Relaxed structures from a DFT study of interstitial H in amorphous In-Si oxide (In:Si = 14:1)

They can include metastable forms and reference structures, such as a clean host or a free molecule. Learned potentials proposed many of the starting structures, and made any amorphous part.

A periodic cell (HIn56O92Si4, charge +1), relaxed in r2SCAN:
153
Lattice="12.6699 0 0 0 12.6699 0 0 0 12.6699" pbc="T T T"
O 10.791 1.696 0.1
O 11.383 7.925 0.072
O 8.669 10.944 0.107
In 1.592 3.835 0.208
In 5.216 4.562 0.216
O 7.201 5.32 0.237
In 2.892 7.497 0.185
H 10.508 7.657 0.461
O 12.433 4.881 0.679
O 3.233 10.155 0.733
In 8.038 9.11 0.868
O 7.982 2.044 0.983
O 8.946 7.269 0.976
O 4.027 6 1.168
O 12.522 10.031 1.24
In 10.704 11.244 1.42
O 5.098 2.858 1.454
In 1.54 11.149 1.71
O 12.599 12.649 1.786
O 9.767 4.166 1.873
In 4.974 9.946 1.85
O 1.635 2.841 2.008
O 1.806 7.432 1.96
In 12.526 8.099 1.965
In 8.04 5.432 2.087
In 9.876 1.81 2.187
O 9.707 9.626 2.399
O 2.678 0.329 2.598
In 6.706 2.237 2.621
O 6.927 9.64 2.573
O 9.574 12.454 2.601
In 3.512 2.393 2.694
O 11.192 6.797 2.778
O 4.981 11.709 3.004
In 11.506 4.762 3.12
In 3.28 6.361 3.07
O 4.491 8.199 3.101
O 11.566 2.619 3.187
In 0.563 1.36 3.254
O 6.956 4.17 3.479
O 7.873 6.834 3.545
O 2.622 10.616 3.475
In 8.39 10.899 3.631
Si 3.522 12 3.596
O 3.586 4.367 3.735
In 9.658 7.88 3.658
O 8.485 1.975 3.826
O 0.081 9.068 3.856
O 5.184 1.851 4.016
O 0.59 5.485 4.113
In 6.439 8.188 4.191
In 3.301 9.103 4.739
O 7.34 12.279 4.745
O 0.461 12.376 4.689
O 1.922 2.076 4.758
O 10.129 5.18 4.843
In 8.675 3.76 4.924
O 8.26 9.156 4.886
In 5.231 3.789 5
In 1.762 4.104 5.074
O 2.681 7.096 5.087
In 0.396 7.408 5.062
In 12.217 10.618 5.145
O 10.061 11.348 5.245
O 3.567 12.427 5.162
O 5.263 9.535 5.312
O 10.754 8.064 5.432
In 9.049 0.583 5.498
In 5.586 0.258 5.576
O 5.678 6.638 5.613
O 1.525 9.501 5.999
O 9.878 2.386 6.086
O 6.984 4.33 6.141
In 1.665 0.428 6.23
O 3.496 4.549 6.329
In 9.569 9.599 6.485
O 5.132 2.17 6.62
In 10.302 6.338 6.628
Si 6.695 5.865 6.672
O 0.533 3.758 6.776
In 3.838 6.609 6.942
O 8.074 6.628 6.992
O 12.591 6.9 6.997
O 7.792 0.746 7.236
O 11.637 10.257 7.191
In 11.467 2.658 7.34
In 5.755 9.608 7.276
O 3.608 8.823 7.422
Si 2.239 9.763 7.444
O 5.515 11.678 7.389
O 12.492 0.753 7.452
O 2.432 11.357 7.582
In 3.425 3.077 7.741
O 7.922 9.967 7.726
O 2.597 1.236 7.936
O 5.651 5.747 7.922
O 10.912 4.834 7.979
O 10.022 8.015 8.05
In 6.558 2.179 8.138
In 0.522 5.268 8.242
In 12.007 8.448 8.473
O 2.66 6.184 8.648
In 11.694 11.813 8.611
In 7.465 11.922 8.608
O 1.333 9.239 8.696
In 3.981 12.351 8.734
O 7.743 3.588 8.892
In 8.124 7.945 8.91
O 6.069 8.343 8.909
O 1.788 3.673 9.201
O 4.723 3.336 9.339
O 10.732 2.528 9.354
O 9.674 12.05 9.383
O 5.782 0.725 9.456
In 9.604 4.306 9.551
In 1.267 1.668 9.737
In 6.346 4.858 9.741
O 0.118 6.802 9.675
O 8.155 5.993 9.853
In 2.167 7.792 9.932
O 11.5 9.92 9.967
O 4.138 10.715 10.068
O 12.358 0.345 10.216
In 3.238 4.797 10.339
O 7.246 10.804 10.324
O 3.017 0.645 10.497
In 10.198 1.038 10.685
In 5.511 9.254 10.676
In 9.504 10.423 10.828
O 5.018 5.621 11.043
O 8.658 8.479 10.965
In 4.71 1.809 11.099
O 3.821 8.097 11.123
O 8.123 0.899 11.325
O 10.558 5.431 11.26
O 9.018 3.329 11.511
O 6.403 2.964 11.603
O 0.673 2.411 11.665
O 1.874 5.722 11.732
In 12.461 6.412 11.723
O 1.129 8.319 11.741
In 12.638 10.04 11.744
In 8.688 6.451 11.784
In 3.408 11.576 11.799
Si 7.834 2.355 12.05
O 3.497 3.395 11.965
O 11.106 11.572 12.065
In 6.92 11.889 12.068
O 1.354 11.649 12.222
O 5.097 0.081 12.377
In 12.65 0.613 12.428
In 10.769 3.825 12.664
O 6.097 9.727 12.653

A periodic cell (HIn56O92Si4, charge +1), relaxed in HSE06:
153
Lattice="12.6699 0 0 0 12.6699 0 0 0 12.6699" pbc="T T T"
In 10.72 3.84 0.007
O 10.788 1.702 0.073
In 2.884 7.353 0.145
O 11.424 7.9 0.102
O 8.654 10.94 0.097
In 1.585 3.777 0.183
In 5.24 4.55 0.189
O 7.213 5.335 0.229
H 10.538 7.661 0.468
O 12.438 4.837 0.575
O 3.27 10.296 0.764
O 8.938 7.315 0.937
In 8.03 9.14 0.903
O 7.995 2.055 0.99
O 4.081 5.984 1.179
O 12.568 10.007 1.282
O 5.113 2.887 1.468
In 10.744 11.217 1.454
In 1.558 11.181 1.692
O 12.62 12.654 1.774
O 9.763 4.195 1.882
O 1.832 7.378 1.943
In 4.98 9.986 1.856
O 1.658 2.855 2.014
In 12.567 8.072 1.992
In 8.042 5.461 2.073
In 9.876 1.792 2.184
O 9.706 9.641 2.416
O 2.68 0.353 2.618
In 6.719 2.28 2.622
O 6.924 9.702 2.586
O 9.599 12.444 2.592
In 3.528 2.416 2.681
O 11.19 6.789 2.769
O 11.563 2.623 3.149
In 3.337 6.373 3.068
O 4.501 8.231 3.098
O 4.961 11.71 3.072
In 0.565 1.373 3.24
In 11.455 4.763 3.187
O 6.985 4.194 3.475
O 7.871 6.899 3.481
O 2.593 10.632 3.495
Si 3.49 12.011 3.62
In 9.671 7.896 3.651
In 8.404 10.927 3.651
O 8.486 1.971 3.82
O 3.587 4.38 3.754
O 0.058 9.034 3.897
O 5.188 1.879 4.009
O 0.542 5.47 4.169
In 6.448 8.224 4.189
In 3.306 9.11 4.73
O 0.443 12.378 4.696
O 1.861 2.087 4.777
O 7.347 12.296 4.786
In 8.655 3.748 4.921
O 10.088 5.176 4.857
O 8.266 9.178 4.874
In 5.223 3.788 5.009
In 1.749 4.105 5.088
O 2.691 7.099 5.073
In 0.409 7.395 5.093
In 12.234 10.616 5.161
O 3.537 12.457 5.18
O 5.252 9.514 5.338
O 10.061 11.357 5.26
O 10.723 8.043 5.437
In 5.558 0.251 5.543
In 9.05 0.584 5.535
O 5.673 6.646 5.579
O 1.55 9.493 6
O 9.885 2.389 6.065
O 6.968 4.35 6.121
In 1.627 0.443 6.235
O 3.484 4.524 6.339
In 9.572 9.594 6.474
O 5.172 2.155 6.62
Si 6.684 5.887 6.642
In 10.28 6.343 6.635
O 0.495 3.774 6.784
In 3.823 6.599 6.932
O 8.058 6.643 6.98
O 12.587 6.91 7.012
O 11.639 10.261 7.193
O 7.885 0.744 7.32
In 11.45 2.662 7.343
In 5.745 9.613 7.292
O 3.614 8.802 7.436
O 5.527 11.684 7.376
O 12.471 0.751 7.462
Si 2.25 9.745 7.45
O 2.44 11.335 7.597
In 3.445 3.046 7.738
O 7.922 9.962 7.705
O 2.596 1.222 7.921
O 5.636 5.782 7.888
O 10.881 4.855 7.98
O 10.02 8.026 8.041
In 6.587 2.153 8.145
In 0.512 5.267 8.24
In 11.999 8.445 8.486
O 2.652 6.171 8.643
In 11.687 11.803 8.627
In 7.476 11.891 8.606
O 1.338 9.203 8.686
In 3.989 12.335 8.722
O 7.715 3.611 8.882
In 8.127 7.971 8.905
O 6.079 8.377 8.93
O 1.788 3.645 9.188
O 10.695 2.557 9.33
O 4.724 3.343 9.324
O 5.77 0.728 9.44
O 9.691 12.039 9.425
In 9.574 4.331 9.545
In 1.279 1.645 9.739
In 6.324 4.893 9.692
O 0.11 6.779 9.676
O 8.124 6.016 9.845
In 2.166 7.773 9.926
O 11.537 9.918 9.977
O 4.142 10.724 10.081
O 12.319 0.367 10.205
In 3.231 4.755 10.324
O 7.238 10.8 10.316
O 3.034 0.643 10.469
In 10.172 1.084 10.654
In 5.484 9.256 10.694
O 8.715 8.491 10.911
In 9.534 10.425 10.855
O 5.001 5.595 11.023
In 4.724 1.804 11.079
O 3.8 8.095 11.138
O 8.123 0.896 11.335
O 10.513 5.439 11.261
O 9.013 3.311 11.496
O 6.402 2.948 11.619
O 0.733 2.323 11.671
O 1.885 5.676 11.716
In 12.448 6.384 11.709
O 1.135 8.268 11.738
In 8.674 6.49 11.764
In 12.656 9.987 11.774
In 3.403 11.61 11.786
O 3.51 3.375 11.958
In 6.921 11.88 12.044
Si 7.833 2.348 12.056
O 11.129 11.496 12.108
O 1.34 11.626 12.188
O 5.114 0.087 12.35
In 12.613 0.566 12.401
O 6.096 9.712 12.66

A periodic cell (In56O92Si4), relaxed in r2SCAN:
152
Lattice="12.6699 0 0 0 12.6699 0 0 0 12.6699" pbc="T T T"
In 10.806 3.815 0.015
O 6.111 9.783 0.001
O 10.8 1.685 0.116
O 8.66 11.004 0.141
In 1.587 3.856 0.237
O 7.245 5.309 0.223
In 2.916 7.578 0.191
In 5.236 4.596 0.253
O 3.244 10.122 0.733
O 12.424 4.886 0.779
In 8.057 9.154 0.875
O 7.985 2.055 1
O 8.833 7.282 1.148
O 3.992 6.02 1.177
O 12.488 10.072 1.297
In 10.696 11.28 1.44
O 5.115 2.871 1.467
In 1.536 11.132 1.708
O 12.613 12.667 1.791
O 9.763 4.184 1.884
O 1.738 7.467 1.924
In 12.403 8.094 1.852
In 4.981 9.95 1.864
O 1.645 2.863 2.037
In 7.997 5.449 2.106
In 9.878 1.826 2.201
O 9.697 9.661 2.43
O 2.695 0.356 2.604
In 6.713 2.238 2.646
O 6.922 9.625 2.597
O 9.562 12.479 2.626
In 3.525 2.412 2.704
O 11.266 6.822 2.952
O 4.997 11.73 2.984
In 11.545 4.746 3.068
In 3.174 6.362 3.058
O 4.467 8.192 3.097
O 11.573 2.609 3.195
In 0.58 1.361 3.262
O 6.944 4.169 3.506
O 2.64 10.642 3.458
In 9.607 7.887 3.635
Si 3.543 12.022 3.591
O 3.597 4.38 3.746
O 7.862 6.766 3.678
In 8.374 10.912 3.658
O 8.494 2 3.848
O 0.087 9.078 3.826
O 5.188 1.868 4.04
O 0.657 5.441 4.048
In 6.417 8.174 4.205
In 3.262 9.095 4.71
O 0.461 12.391 4.711
O 1.926 2.076 4.782
O 7.328 12.308 4.757
In 8.691 3.789 4.937
O 10.187 5.159 4.873
In 0.26 7.348 4.937
O 8.223 9.172 4.91
In 5.244 3.817 5.012
In 1.786 4.101 5.097
O 2.652 7.098 5.088
In 12.242 10.608 5.134
O 3.588 12.438 5.162
O 5.227 9.512 5.325
O 10.046 11.37 5.252
O 10.704 8.085 5.424
In 9.046 0.603 5.514
In 5.591 0.3 5.621
O 5.684 6.648 5.679
O 1.567 9.586 5.981
O 9.881 2.4 6.112
In 1.675 0.439 6.249
O 6.996 4.343 6.168
O 3.511 4.566 6.346
In 9.566 9.622 6.489
O 5.139 2.206 6.648
In 10.293 6.358 6.637
Si 6.703 5.865 6.735
O 0.539 3.795 6.789
In 3.84 6.632 6.935
O 12.586 6.924 6.939
O 8.085 6.621 7.063
O 7.758 0.794 7.239
O 11.642 10.283 7.175
In 5.777 9.62 7.274
In 11.476 2.692 7.353
Si 2.261 9.813 7.432
O 5.52 11.689 7.41
O 12.508 0.782 7.482
O 3.613 8.845 7.476
O 2.459 11.404 7.598
O 7.935 10.009 7.743
In 3.443 3.114 7.779
O 2.607 1.274 7.951
O 10.925 4.874 8.001
O 5.667 5.745 7.986
O 10.031 8.04 8.065
In 6.558 2.246 8.178
In 0.534 5.324 8.235
In 12.028 8.477 8.451
In 11.703 11.824 8.63
In 7.466 11.962 8.618
O 2.687 6.214 8.655
O 1.333 9.29 8.666
In 3.992 12.383 8.759
O 7.761 3.655 8.922
O 6.111 8.37 8.921
In 8.157 7.956 8.966
O 1.796 3.709 9.218
O 10.743 2.573 9.361
O 4.744 3.362 9.375
O 9.672 12.104 9.387
O 5.786 0.757 9.471
In 9.627 4.357 9.586
O 0.16 6.859 9.65
In 1.261 1.704 9.75
In 6.403 4.918 9.836
In 2.277 7.891 9.877
O 11.493 9.963 9.934
O 8.226 6.048 9.989
O 4.138 10.727 10.077
O 12.344 0.386 10.227
O 7.253 10.846 10.341
In 3.238 4.83 10.371
O 3.003 0.665 10.513
In 10.195 1.091 10.69
In 5.553 9.297 10.687
In 9.516 10.488 10.853
O 8.671 8.548 11.032
In 4.701 1.837 11.125
O 5.014 5.632 11.085
O 3.923 8.075 11.117
O 8.118 0.92 11.339
O 10.645 5.416 11.278
O 9.055 3.316 11.522
O 6.415 2.982 11.614
O 0.665 2.424 11.696
In 12.512 6.481 11.714
O 1.301 8.406 11.664
O 1.853 5.715 11.765
In 12.538 9.897 11.796
In 3.375 11.571 11.801
In 8.93 6.58 11.898
O 3.499 3.415 11.995
Si 7.844 2.378 12.067
O 11.101 11.558 12.074
In 6.907 11.924 12.093
O 1.333 11.605 12.235
O 5.067 0.094 12.379
In 12.658 0.582 12.417
O 11.464 8.031 12.578

A periodic cell (HIn56O92Si4, charge -1), relaxed in r2SCAN:
153
Lattice="12.6699 0 0 0 12.6699 0 0 0 12.6699" pbc="T T T"
O 10.804 1.71 0.107
In 10.747 3.901 0.054
O 8.648 10.994 0.126
In 1.601 3.79 0.236
In 2.934 7.59 0.203
In 5.083 4.472 0.338
H 9.69 5.614 0.406
O 7.938 7.234 0.43
O 12.484 4.878 0.728
O 3.199 10.051 0.727
O 7.892 1.727 0.935
In 7.93 9.178 0.859
O 7.011 4.273 1.004
O 3.979 6.029 1.187
O 12.43 9.911 1.219
O 4.855 2.67 1.421
In 10.651 11.191 1.408
In 1.469 11.005 1.701
In 8.266 5.601 1.78
In 12.344 7.937 1.832
O 12.548 12.532 1.78
O 1.7 7.426 1.922
In 4.943 9.937 1.865
O 1.592 2.78 2.031
O 9.758 3.971 2.023
In 9.803 1.757 2.209
O 9.63 9.528 2.335
In 6.669 2.607 2.463
O 2.587 0.234 2.595
O 10.942 6.667 2.593
O 6.878 9.635 2.619
O 9.577 12.388 2.66
In 3.438 2.293 2.829
O 4.921 11.675 3.014
In 3.17 6.337 3.051
O 4.479 8.145 3.093
In 0.523 1.282 3.227
In 11.456 4.674 3.196
O 11.541 2.513 3.28
O 7.93 6.822 3.38
O 2.595 10.528 3.479
Si 3.454 11.938 3.595
O 3.505 4.36 3.749
In 9.676 7.873 3.721
In 8.355 10.852 3.66
O 8.374 1.987 3.802
O 6.819 4.252 3.787
O 12.631 8.997 3.768
O 5.209 1.872 4.006
O 0.533 5.502 4.114
In 6.457 8.059 4.149
O 1.911 2.061 4.741
O 0.47 12.323 4.67
In 3.37 9.059 4.751
In 8.586 3.781 4.917
O 10.101 5.173 4.882
O 8.26 9.08 4.916
O 7.322 12.167 4.853
In 5.206 3.786 5.06
In 1.75 4.109 5.066
O 2.694 7.072 5.09
In 0.454 7.449 5.064
In 12.179 10.584 5.079
O 3.536 12.413 5.144
O 10.037 11.325 5.219
O 5.34 9.432 5.29
O 10.787 8.064 5.447
In 5.566 0.329 5.524
In 8.989 0.613 5.455
O 5.745 6.55 5.703
O 1.524 9.473 5.942
O 9.867 2.397 6.031
In 1.64 0.431 6.218
O 6.999 4.234 6.398
O 3.5 4.572 6.356
In 9.581 9.622 6.505
O 5.048 2.18 6.64
In 10.338 6.341 6.636
O 0.574 3.758 6.784
Si 6.735 5.799 6.821
In 3.913 6.607 6.971
O 12.635 6.908 6.983
O 8.121 6.59 7.06
O 11.662 10.277 7.145
O 7.733 0.868 7.208
In 5.853 9.658 7.234
In 11.459 2.674 7.279
O 3.638 8.855 7.343
O 12.452 0.756 7.376
Si 2.256 9.778 7.376
O 5.492 11.702 7.351
O 2.429 11.373 7.506
O 7.958 10.07 7.732
In 3.382 3.1 7.777
O 2.537 1.257 7.945
O 10.966 4.839 7.944
O 10.062 8.03 8.029
In 6.536 2.355 8.106
O 5.73 5.807 8.1
In 0.526 5.282 8.263
In 12.053 8.486 8.446
O 1.384 9.262 8.643
In 11.703 11.849 8.586
In 7.422 12.052 8.604
O 2.761 6.221 8.678
In 3.963 12.374 8.703
In 8.164 7.932 8.923
O 6.129 8.428 8.908
O 7.79 3.635 9.016
O 1.786 3.727 9.24
O 10.739 2.551 9.281
O 4.732 3.413 9.33
O 9.681 12.16 9.329
O 5.739 0.803 9.374
In 9.676 4.35 9.57
O 0.242 6.885 9.632
In 1.264 1.712 9.78
In 2.289 7.884 9.895
O 11.564 10.013 9.878
In 6.521 4.931 9.966
O 4.065 10.71 10.028
O 8.364 6.083 10.053
O 12.335 0.393 10.2
In 3.338 4.858 10.344
O 7.212 10.931 10.337
O 2.989 0.632 10.477
In 10.192 1.157 10.67
In 5.548 9.365 10.666
O 8.889 8.673 10.78
In 9.508 10.614 10.79
O 10.951 5.252 11.021
In 4.69 1.816 11.068
O 3.945 8.081 11.116
O 8.122 0.948 11.223
O 5.117 5.6 11.212
O 6.393 2.936 11.544
O 9.021 3.341 11.582
O 0.705 2.344 11.719
In 12.65 6.374 11.678
In 9.519 6.904 11.73
O 1.271 8.362 11.697
In 12.539 9.886 11.736
O 1.976 5.712 11.763
In 3.357 11.556 11.788
O 3.461 3.388 11.907
Si 7.813 2.36 12.078
O 11.095 11.53 12.058
In 6.925 12.012 12.127
O 1.311 11.559 12.233
O 5.032 0.082 12.316
In 12.617 0.543 12.423
O 11.367 7.876 12.436
O 6.033 9.919 12.656

A periodic cell (HIn56O92Si4, charge -1), relaxed in HSE06:
153
Lattice="12.6699 0 0 0 12.6699 0 0 0 12.6699" pbc="T T T"
O 10.807 1.722 0.065
In 10.73 3.914 0.057
O 8.634 10.996 0.106
In 1.605 3.743 0.218
In 2.92 7.452 0.158
In 5.091 4.443 0.317
H 9.73 5.674 0.442
O 7.967 7.282 0.396
O 12.507 4.849 0.619
O 3.221 10.181 0.742
In 7.92 9.206 0.871
O 7.913 1.782 0.969
O 6.987 4.318 1.055
O 3.995 5.987 1.192
O 12.465 9.906 1.247
O 4.861 2.683 1.446
In 10.676 11.183 1.426
In 8.284 5.64 1.732
In 1.487 11.045 1.676
In 12.384 7.931 1.843
O 12.562 12.545 1.765
O 1.726 7.383 1.907
In 4.941 9.965 1.859
O 1.603 2.776 2.03
O 9.773 3.99 2.017
In 9.795 1.77 2.218
O 9.626 9.55 2.332
In 6.667 2.642 2.48
O 2.585 0.242 2.615
O 10.987 6.675 2.628
O 6.873 9.676 2.614
O 9.585 12.393 2.637
In 3.437 2.302 2.83
In 3.213 6.335 3.051
O 4.49 8.159 3.08
O 4.901 11.661 3.069
In 0.517 1.289 3.222
O 11.537 2.514 3.265
In 11.4 4.669 3.271
O 7.932 6.859 3.327
O 2.568 10.531 3.488
Si 3.426 11.935 3.616
In 9.68 7.892 3.696
In 8.359 10.88 3.661
O 8.38 1.997 3.813
O 6.797 4.234 3.841
O 3.488 4.364 3.772
O 12.617 8.973 3.808
O 5.183 1.876 4.014
In 6.466 8.081 4.136
O 0.491 5.472 4.162
In 3.369 9.056 4.732
O 0.45 12.326 4.68
O 1.871 2.062 4.75
O 10.056 5.159 4.909
O 8.26 9.101 4.884
O 7.322 12.198 4.856
In 8.556 3.767 4.952
In 5.191 3.77 5.081
In 1.737 4.098 5.079
O 2.697 7.07 5.073
In 0.454 7.424 5.071
In 12.194 10.58 5.092
O 10.032 11.332 5.221
O 3.508 12.419 5.16
O 5.326 9.399 5.306
O 10.742 8.046 5.443
In 5.539 0.316 5.492
In 8.988 0.615 5.477
O 5.737 6.554 5.693
O 1.555 9.463 5.942
O 9.87 2.391 6.034
In 1.615 0.433 6.222
O 6.994 4.251 6.424
O 3.493 4.544 6.369
In 9.579 9.615 6.481
O 5.089 2.163 6.648
In 10.316 6.348 6.642
O 0.534 3.768 6.784
Si 6.724 5.818 6.814
In 3.901 6.594 6.96
O 12.623 6.917 6.982
O 8.103 6.613 7.061
O 11.658 10.281 7.141
In 5.84 9.648 7.239
O 7.8 0.859 7.266
In 11.442 2.672 7.295
O 5.5 11.695 7.338
O 12.442 0.754 7.388
O 3.65 8.832 7.36
Si 2.273 9.758 7.379
O 2.439 11.351 7.521
O 7.953 10.061 7.696
In 3.407 3.068 7.778
O 2.545 1.242 7.927
O 10.94 4.856 7.949
O 10.064 8.044 8.017
In 6.565 2.328 8.121
O 5.713 5.837 8.087
In 0.512 5.281 8.248
In 12.049 8.489 8.447
O 1.393 9.224 8.63
In 11.705 11.842 8.597
In 7.426 12.015 8.585
O 2.757 6.205 8.669
In 3.974 12.357 8.693
In 8.174 7.959 8.918
O 6.148 8.459 8.928
O 7.763 3.648 9.04
O 1.788 3.7 9.219
O 10.699 2.577 9.276
O 4.735 3.404 9.324
O 5.743 0.793 9.363
O 9.701 12.153 9.361
In 9.649 4.375 9.57
O 0.234 6.864 9.623
In 1.284 1.691 9.778
In 6.507 4.979 9.931
In 2.281 7.855 9.889
O 11.615 10.017 9.883
O 8.342 6.111 10.045
O 4.077 10.723 10.042
O 12.318 0.415 10.186
In 3.33 4.819 10.324
O 7.221 10.922 10.318
O 3.014 0.632 10.45
In 10.178 1.182 10.654
O 8.966 8.684 10.733
In 5.522 9.359 10.677
In 9.535 10.622 10.81
In 4.711 1.81 11.048
O 10.9 5.285 11.022
O 3.925 8.076 11.12
O 5.097 5.571 11.196
O 8.131 0.963 11.259
O 6.387 2.929 11.587
O 9.003 3.371 11.601
O 0.76 2.28 11.719
O 1.984 5.69 11.73
In 12.643 6.35 11.661
In 9.536 6.934 11.713
O 1.281 8.328 11.695
In 12.56 9.857 11.754
In 3.355 11.585 11.779
O 3.468 3.368 11.898
Si 7.817 2.373 12.104
O 11.111 11.481 12.085
In 6.923 12.001 12.082
O 1.3 11.556 12.198
O 5.051 0.088 12.291
In 12.593 0.52 12.398
O 11.402 7.864 12.453
O 6.029 9.913 12.649

A periodic cell (HIn56O92Si4, charge +1), relaxed in r2SCAN:
153
Lattice="12.6699 0 0 0 12.6699 0 0 0 12.6699" pbc="T T T"
O 6.086 9.642 0.021
O 10.748 1.644 0.136
In 3.027 7.516 0.181
O 8.624 10.955 0.181
In 1.603 3.776 0.262
In 5.123 4.41 0.277
O 7.229 4.204 0.545
O 3.223 10.112 0.731
O 12.471 4.872 0.815
O 8.556 7.044 0.762
In 7.982 9.055 0.865
O 7.891 1.78 1.011
O 4.18 6.038 1.211
O 12.488 9.967 1.244
In 10.655 11.169 1.438
O 4.946 2.701 1.48
H 10.415 6.768 1.642
In 1.517 11.107 1.688
In 4.98 9.951 1.839
O 12.564 12.58 1.773
O 9.809 4.135 1.859
O 1.798 7.344 1.896
In 12.527 8.034 1.875
In 8.017 5.35 2.019
O 1.588 2.824 2.078
In 9.805 1.738 2.176
O 9.648 9.512 2.377
O 10.931 6.76 2.474
O 2.622 0.274 2.615
In 6.654 2.294 2.607
O 6.912 9.614 2.608
O 9.575 12.381 2.662
In 3.44 2.319 2.825
O 4.946 11.688 3.006
In 11.509 4.642 3.103
In 3.292 6.348 3.057
O 4.475 8.189 3.106
In 0.513 1.292 3.245
O 11.504 2.518 3.221
O 7.848 6.822 3.435
O 6.902 4.191 3.547
O 2.592 10.571 3.489
Si 3.488 11.959 3.61
In 8.342 10.874 3.655
O 8.45 1.983 3.835
O 3.541 4.364 3.752
In 9.58 7.887 3.763
O 12.659 8.955 3.802
O 5.186 1.864 4.069
O 0.484 5.522 4.098
In 6.416 8.135 4.185
In 3.337 9.086 4.749
O 0.449 12.325 4.682
O 1.883 2.08 4.752
O 10.111 5.23 4.782
O 7.316 12.246 4.801
In 8.658 3.774 4.926
O 8.221 9.122 4.949
In 5.219 3.806 5.04
In 1.731 4.133 5.059
O 2.696 7.071 5.083
In 0.49 7.44 5.123
In 12.174 10.578 5.107
O 10.025 11.326 5.24
O 3.552 12.434 5.16
O 5.289 9.499 5.318
O 10.755 8.059 5.433
In 9.007 0.603 5.51
In 5.574 0.308 5.619
O 5.707 6.598 5.671
O 1.494 9.458 5.963
O 9.866 2.411 6.083
In 1.622 0.431 6.228
O 6.991 4.306 6.21
O 3.476 4.572 6.344
In 9.562 9.63 6.533
In 10.334 6.342 6.631
O 5.081 2.21 6.657
O 0.551 3.794 6.782
Si 6.725 5.838 6.755
In 3.885 6.598 6.98
O 8.113 6.606 7.036
O 12.601 6.92 7.016
O 7.706 0.835 7.232
O 11.634 10.281 7.176
In 11.463 2.687 7.33
In 5.796 9.63 7.273
O 12.432 0.763 7.405
O 3.601 8.831 7.379
Si 2.228 9.769 7.398
O 5.48 11.68 7.393
O 2.411 11.363 7.503
In 3.369 3.091 7.757
O 7.932 10.04 7.773
O 2.524 1.252 7.951
O 10.939 4.862 7.973
O 5.715 5.785 8.031
O 10.041 8.026 8.055
In 6.517 2.314 8.18
In 0.529 5.295 8.281
In 12.027 8.488 8.482
In 11.66 11.863 8.623
In 7.396 12.014 8.633
O 2.722 6.206 8.689
O 1.35 9.272 8.671
In 3.92 12.361 8.713
O 7.764 3.718 8.899
In 8.139 7.948 8.928
O 6.102 8.401 8.934
O 10.739 2.593 9.338
O 4.697 3.41 9.319
O 1.758 3.712 9.253
O 5.705 0.77 9.392
O 9.635 12.171 9.385
In 9.637 4.373 9.586
O 0.212 6.87 9.68
In 1.223 1.721 9.803
In 6.466 4.946 9.913
In 2.28 7.892 9.898
O 11.518 9.992 9.924
O 4.062 10.7 10.028
O 8.34 6.097 10.07
O 12.301 0.406 10.219
In 3.306 4.817 10.348
O 7.205 10.952 10.402
O 2.954 0.638 10.501
In 10.029 1.22 10.686
In 5.561 9.375 10.69
In 9.496 10.608 10.847
O 8.783 8.675 10.879
In 4.68 1.769 11.065
O 3.937 8.084 11.094
O 10.886 5.317 11.17
O 5.075 5.606 11.191
O 8.043 1.119 11.341
O 6.326 2.971 11.431
O 9.075 3.382 11.567
O 0.555 2.43 11.739
In 0.022 6.404 11.742
In 9.58 6.926 11.656
O 1.28 8.342 11.739
In 12.58 9.91 11.748
O 1.992 5.677 11.83
In 3.36 11.552 11.783
O 3.45 3.342 11.939
O 11.092 11.485 12.095
Si 7.729 2.681 12.249
O 1.307 11.585 12.211
In 7.008 12.124 12.155
O 5.057 0.043 12.342
In 12.564 0.531 12.394
O 11.385 7.842 12.552
In 10.893 3.763 12.656
